formula & symmetry & functional & superconducting temperature by isotropic Eliashberg theory in r2SCAN [K] \\
\hline
Zr$_8$C$_3$N$_4$ & C2/m, #12 & isotropic Eliashberg theory in r2SCAN & 0.0 \\
TiVC$_2$ & R$\bar{3}$m, #166 & isotropic Eliashberg theory in r2SCAN & 4.8 \\